Ca2InIO6 (space group R3) by LC-ωPBE → elastic stiffness constant C$_{33}$ 110.5 GPa, elastic stiffness constant C$_{44}$ 31.24 GPa, Voigt-Reuss-Hill Poisson ratio ν$_{VRH}$ 0.318, longitudinal wave speed c$_L$ in a polycrystal 5.189 km s⁻¹, transverse elastic wave velocity in the polycrystal 2.681 km s⁻¹, elastic Debye temperature θ$_D$ 359.5 K
monoclinic Pb3 S4 Sn1 (space group No. 12), (001)-plane biaxial strain: +1.5%, cell clamped out of plane by GGA-PBEsol (remark: doubtful: differences from other cells or methods may come from unequal k-meshes, smearings or other settings) → lowest zone-centre optic mode frequency (negative when imaginary) -29.24 cm⁻¹
La2NiZn (space group Amm2) by r²SCAN → volume 25.6 A^3/atom
monoclinic Pb1 Rh10 Sn1 (space group No. 12), uniaxially strained by -1% along [100] by HSE → DOS within ~0.4 eV of E$_F$ 0.774 states/eV per atom, strain energy per atom 0.902 meV atom⁻¹, σ (uniaxial, tension positive) -1.964 GPa
trigonal Cd2 Hg2 Se3 Te1 (space group No. 156) by Stillinger-Weber (force field) → lowest zone-centre optic mode frequency (negative when imaginary) 34.94 cm⁻¹
orthorhombic Br1 Cl2 Li3 (space group No. 44) by G0W0+BSE → RI at 589 nm (incl. excitons) 1.724
Cd2Hg2ZnSe5 (space group R3m) by HSE → calculated band gap E$_g$ 0.62 eV
hexagonal Co1 Rh1 Ta1 (space group No. 194) by GGA-PBEsol → volume 13.5 A^3/atom
LiNbO3-type magnesium titanate, -1.5% axial strain along [0001] at fixed cross-section by rigid-ion Morse (force field) → strain energy per atom 2.418 meV atom⁻¹, σ (uniaxial, tension positive) -5.104 GPa
rhombohedral Pt1 Te1 Y2 (space group No. 166) by GAM → volume 28.3 A^3/atom
tetragonal Nb1 Ru1 Ti1 (space group No. 107) by HSE → DOS within ~0.2 eV of E$_F$ 0.291 states/eV per atom, ⟨v$_F$⟩ 7.221 10⁵ m/s, arithmetic mean of the Voigt and Reuss shear moduli 116.3 GPa, Young's modulus (Voigt–Reuss–Hill average) 295.9 GPa, elastic stiffness constant C$_{11}$ 411.7 GPa, elastic stiffness constant C$_{12}$ 104.3 GPa
trigonal Cu1 Te2 Y1 (space group No. 164) by WC (remark: without LO-TO splitting) → ω$_{max}$(Γ) 188 cm⁻¹